Calculated properties

compound  method  remark  adsorption-induced change in zero-point energy [eV]  q<sub>ads</sub> (Bader) [e]  work function shift on adsorption at 1 adsorbate per 1.23 nm² [eV]  top harmonic vibrational frequency of the adsorbed species [cm-1]
HI adsorbed on η2-CuAl(001) terminated by Al and Cu (axes b < c < a)  rev-vdW-DF2  some starts fell apart, so it may be short-lived  0.02  -0.08  -0.27  1953